Computed values

Compound & Space group & System & Theory & Remark & Result \\
\hline
gaseous Cr(OH)2⁻ & - & sextet, anion of: dihydroxochromium & B2GP-PLYP-D3(BJ)//ωB97X-D3(BJ) & - & electronic energy of the quartet relative to the sextet 0.42 eV \\
gaseous FeO(OH)2⁻ & - & anion of: dihydroxooxoiron & ωB97M-V//ωB97X-D3(BJ) & - & ground-state spin multiplicity 6 \\
gaseous SiCl3(OtBu)⁻ & - & doublet, anion of: (tert-butoxy)trichlorosilane & ωB97X-D3(BJ) & - & highest Hirshfeld spin population on one Cl atom 0.19; Hirshfeld spin population on the tert-butoxo ligand 0.05 \\
clean Rh(111) & - & reaction Br* + H* → HBr (ligand's removal by adsorbed hydrogen; following HBr → Br* + H*), 0.99 nm² cell & r2SCAN+rVV10 & r2SCAN+rVV10's magnetism here may be an artefact; the saddle covers only part of the step & H-Br distance at the transition state (a bond that the reaction forms) 3.97 Å; H-Rh distance at the transition state (a bond that the reaction breaks, shortest of 3) 1.84 Å; H-Rh distance at the transition state (a bond that the reaction breaks, longest of 3) 1.84 Å; Br-Rh distance at the transition state (a bond that the reaction breaks, shortest of 3) 2.50 Å; Br-Rh distance at the transition state (a bond that the reaction breaks, longest of 3) 3.23 Å; lower bound on the transition state's imaginary frequency 48 cm-1 \\
amorphous In-Zn-O with In:Zn = 2:1 & - & In atom (bonded to 6 O; 3.06 Å from the defect) at interstitial H (charge -1; as H on metal; nearest metals In at 1.9 Å, In at 1.9 Å, In at 3.0 Å, In at 3.1 Å and In at 3.4 Å) & LAK on r2SCAN geometries & such values missed their lab check, which had only other elements; a learned potential made the glass; the structure isn't a minimum in HSE06; usually not the lowest form at this charge & quadrupole coupling C_Q of ¹¹⁵In 333 MHz \\
bare α-Al2O3(0001) & - & reaction Al* + BF3(g) → [1 B in Al's place]* + AlF3(g) at a top Al atom (originally bonded to 3 O), 1.37 nm² cell & HSE06-D3(BJ)//r2SCAN+rVV10 & not checked against measurements & reaction energy of the conversion -0.18 eV \\
monoclinic HfO$_2$ & P2$_1$/c & Cu in an interstitial position, net spin 1 μB at charge +2 and 0 μB at charge +1 & DD-r2SCAN & the host also self-traps holes; such values missed their lab check & vertical emission energy if radiative (hole capture at charge +1) 1.06 eV; vertical photoionization energy (hole release from charge +2) 4.54 eV \\
gas-phase ion-pair formation e⁻ + tBuCl → CH3CClCH3⁺ + CH3⁻ + e⁻ & - & parent molecule: tert-butyl chloride & PBE0-D3(BJ)//ωB97X-D3(BJ) & not checked against measurements & thermochemical threshold energy at 0 K 10.80 eV \\
adsorbed IrCl(CO) on Ir(111) & - & - & r2SCAN+rVV10//rev-vdW-DF2 & the same calculation in rev-vdW-DF2 missed its lab check & formation energy (against Ir(s), CH4(g), H2O(g), HCl(g) and H2(g)) 0.87 eV \\
bare Mo(110) & - & reaction [O]* + MoCl5 → Cl* + [O]MoCl4 at a full inhibitor layer of butanoic acid (bound by nPrCOOH → C4H7O* + O* + ½ H2; 3.9 per nm²), 1.54 nm² cell & r2SCAN+rVV10 & - & Bader charge of the reacting O atom at the transition state -1.17 e; Bader charge of the reacting Cl atom at the transition state -0.60 e \\
O vacancy in the vicinity of the a-InGa$_3$Zn$_2$O$_8$/a-HfO$_2$ interface & - & 2.0 Å into the amorphous HfO2 from interface 2, total charge +1, reaction: H in the O vacancy → the vacancy + H on a nearby anion & HISS & one path at one site in one model; may include a change elsewhere in the stack; not checked against measurements & forward barrier 2.55 eV \\
m-phase Hf$_{0.5}$Zr$_{0.5}$O$_2$ (P21/c) containing lanthanum at 6.25% and tantalum at 6.25% of all cations & - & clamped to the polar phase's (001) plane at 0% biaxial strain, in its own lowest orientation, one quasi-random Hf14Zr14La2Ta2O64 cell & PBEsol & not checked against measurements & theoretical band gap (counting any defect levels) 3.51 eV \\
interstitial oxygen in amorphous gallium zinc oxide (Ga:Zn = 5:1) & - & at a site where it rests at charge 0 as a peroxide ion, with O bonded to Ga at 1.88 Å, Zn at 2.33 Å, and O bonded to Ga at 1.96 Å, Zn at 2.05 Å, Fermi level at the conduction band minimum, against ½O2 & r²SCAN & a learned potential made the glass; not checked against measurements, and a related check on crystals missed; one site in one model & formation energy (charge 0) 1.19 eV; formation energy (charge -2) -0.93 eV \\
CH$_2$OH* → HCHO* + H* on Pt(111) & - & - & harmonic transition-state theory on RPBE//rev-vdW-DF2 & - & log10 of the forward rate constant in s⁻¹ (200 °C) 3.2; log10 of the forward rate constant in s⁻¹ (300 °C) 4.7; log10 of the forward rate constant in s⁻¹ (400 °C) 5.7; log10 of the backward rate constant in s⁻¹ (300 °C, per site at unit coverages) 10.4 \\
L12 ScPt$_3$ & - & r2SCAN structure & r²SCAN & - & ballistic conductance per area (across the (001) plane) 0.720 ×10¹⁵ S/m²; ballistic conductance per area (across the (110) plane) 0.728 ×10¹⁵ S/m²; ballistic conductance per area (across the (111) plane) 0.762 ×10¹⁵ S/m² \\
4H-SiC & - & B in an interstitial position, 4H polytype, charge 0, spin 1/2, about Cs symmetry, nucleus: Si with 3 C at 1.86 to 1.87 Å and 1 B at 1.87 Å, 2.88 Å from the atom with the most spin & HSE06 & this charge is never the stable one; the isotropic part lacks core polarization & isotropic ²⁹Si hyperfine coupling a -130 MHz; axial ²⁹Si hyperfine coupling b (A∥ = a + 2b) -13.3 MHz \\
F/a-SiO$_2$ at 4.1 F atoms nm⁻² & - & Al atom (in CH3AlCl; bonded to C and Cl, and to 2 O of the surface) of reacted AlMe2Cl (split into CH3AlCl (on O) and CH3 (on Si)), coverage 0.69 per nm² & PBEsol ΔSCF on r2SCAN+rVV10 geometries & its lab check passed, but had no case like this; one small patch, and a learned potential made the glass; the surface is metastable, as it has a lower form; its calibration, in a metal, may not carry over; other products may be lower & core-level Al 2p3/2 binding energy (from the vacuum level of the adsorbate-free surface, calibrated to one measured line) 80.22 eV \\
an extra Al atom in fluorosilicate glass (SiOF) with 7% F & - & Fermi level at mid-gap & r2SCAN+rVV10 on r2SCAN geometries & not checked against measurements; the glass is a bond-switching model & most stable charge state 1 e \\
Lu- and Nb-codoped o-ZrO$_2$ (Pca2₁), Lu at 3.12% and Nb at 3.12% of the cation sublattice & - & stress-free, one quasi-random Zr30LuNbO64 cell, uniform polarization reversal with the polar and spacer layers swapping roles & r2SCAN+rVV10 & not checked against measurements & energy of the reversed state relative to the start, with the dopants left in place 0.1 meV per formula unit; spontaneous polarization (half the charge switched along c) 53.5 μC/cm² \\
reaction AlH(Me-amd)* → Al(Me-amd)* + H* on Al-terminated RuAl(100) & - & Me-amd: N,N'-dimethylacetamidinate & RPBE//rev-vdW-DF2 & - & activation barrier from the adsorbed reactant 0.93 eV \\
Ti(CH$_3$)$_2$Cl$_2$ on Al-terminated Al$_3$Ti(110) & - & - & rev-vdW-DF2 & this method missed its lab check & formation energy (against Ti(s), CH4(g), HCl(g) and H2(g)) -3.16 eV \\
SiCl3N(CH3)2 adsorbed on Si-terminated ZrSi2(021) (axes c < a < b) & - & - & r2SCAN+rVV10//rev-vdW-DF2 & the same calculation in rev-vdW-DF2 missed its lab check & adsorption energy (negative if bound) -0.70 eV; formation energy (against CH4(g), NH3(g), SiH4(g), HCl(g) and H2(g)) -1.70 eV \\
attack of aqueous HF$_2$⁻ on SiGe beneath its native oxide (modeled by the Ge(OSiH$_3$)$_2$(SiH$_3$)-SiH$_3$ cluster) with rupture of the Ge–Si bond & - & 3 further explicit waters, etchant at 1 mol/L, associative path & ωB97M-V/C-PCM//B3LYP-D4 & this method missed its lab check; rough, as its top isn't a saddle; ωB97M-V's barriers for Ge and SiGe are far above those from measured etch rates & Gibbs energy barrier at 25 °C (largest rise from the reactants or any minimum reached first) 148.1 kJ/mol; log10 of the Eyring rate per bond in s⁻¹ (25 °C, 1 mol/L of etchant) -13.1 \\
O vacancy in the vicinity of the a-Al$_2$O$_3$/a-ZrO$_2$ interface & - & 1.1 Å into the amorphous Al2O3 from interface 2, at a site bonded to 2 Al + 1 Zr & r²SCAN & one site in one model; a lower structure may be missing; the same calculation in HSE06 missed its lab check & transition level above valence band of amorphous ZrO2 (+2/0) 3.22 eV \\
decomposition of adsorbed CH$_3$CHCH$_2$ to adsorbed CH$_3$CHCH and adsorbed H on the nitrogen-terminated (10-11) face of ε-TaN & - & - & harmonic transition-state theory on rev-vdW-DF2 & this method missed its lab check on barriers & log10 of the forward rate constant in s⁻¹ (200 °C) 6.2; log10 of the forward rate constant in s⁻¹ (300 °C) 7.5; log10 of the forward rate constant in s⁻¹ (400 °C) 8.5; log10 of the backward rate constant in s⁻¹ (300 °C, per site at unit coverages) 2.2; log10 of the reaction probability per collision from the gas (300 °C) 0.0 \\
TiN(111) with a complete O monolayer at the would-be N positions and 1/3 ML of H bound to O & - & O atom (bonded to Mo, and to Ti of the surface; accepting an H bond from O) of intact adsorbed MoOCl4, coverage 1.08 per nm² & r2SCAN ΔSCF on r2SCAN+rVV10 geometries & not checked against measurements; an idealized termination; a bond of the surface opens & core-level O 1s binding-energy shift (relative to O bonded to Mo in gaseous MoOCl4, after adding the adsorbate-free surface's work function) -5.49 eV; initial-state part of the O 1s shift (relative to O bonded to Mo in gaseous MoOCl4, after adding the adsorbate-free surface's work function) -3.45 eV; final-state (screening) part of the O 1s shift (relative to O bonded to Mo in gaseous MoOCl4, after adding the adsorbate-free surface's work function) -2.04 eV \\
a (001) superlattice of rock-salt MgO and BeO & - & 1 and 1 cation planes in turn, stress-free, space group P21 & DD-PBE0 on r2SCAN+rVV10 geometries & not checked against measurements; the rock-salt cell is probably only metastable & theoretical band gap 8.21 eV \\
otherwise clean Si(001)-2×1 & - & reaction GeH2* → GeH* + H* (decomposition of an adsorbed fragment; the group's H moves to a surface Si atom that is bonded to its site) bridging neighbouring atoms of two dimers in one row (Si and Si), 2.36 nm² cell & r2SCAN+rVV10 & not checked against measurements; a state with two lone dangling bonds may have a lower, spin-polarized form & reaction energy -0.13 eV \\
Si substituting for Al at the Σ11 (113)[1-10] symmetric tilt grain boundary in L12 Al3Sc & - & 1.81 solute atoms per nm² & LAK + Landauer transport & the same calculation in r2SCAN missed its lab check on pure metals' clean boundaries; may not be converged & specific resistance added to the clean boundary's -0.010 fΩ m²; specific resistance 1.76 fΩ m²; mean electron reflection probability 50.2 %; Landauer conductance per area 0.2845 ×10¹⁵ S/m² \\
Cl-terminated Si(001)-(2×1) & - & reaction AsH3(g) + Cl* → AsH2* + HCl(g) (exchange with a surface group; the two bonds swap partners) at a surface Ge atom next to Ge, 2.36 nm² cell & ωB97M-V//r2SCAN+rVV10 & not checked against measurements & activation barrier (from the adsorbed state) 0.87 eV; transition-state energy (relative to the separated reactants) 0.72 eV; reverse barrier (from the adsorbed products) 0.65 eV \\
low-density non-crystalline InGaZnO$_4$ (mass density 4.75 g/cm³) & - & O atom (bonded to 2 In, 1 Ga and 1 Zn at 1.87 to 2.30 Å), defect-free, quenched sample 2 & HSE06 on r2SCAN geometries & such values missed their lab check; a learned potential made the glass & quadrupole coupling C_Q of ¹⁷O -2.40 MHz \\
amorphous InGaZnO_x (In/Ga/Zn molar ratio 10/1/1) & - & O atom (bonded to 4 In; 3.92 Å from the defect) at interstitial H (charge -1; as a hydroxyl; nearest metals In at 2.4 Å, In at 2.5 Å, In at 2.6 Å, In at 2.7 Å and In at 2.9 Å) & r²SCAN & not checked against measurements; a learned potential made the glass; the structure isn't a minimum in HSE06; it may ionize in a larger cell; metals trap two of the electrons, and in HSE06 such forms are almost never as stable as charge +1; includes a lasting rearrangement of the glass; without the cell's charged background, about 0.2 eV higher per unit of positive charge; with the core hole its sign may differ & initial-state O 1s binding-energy shift (relative to its element's mean in the defect-free film) 0.23 eV; initial-state O 1s binding-energy shift (relative to the same atom without the defect) -0.03 eV \\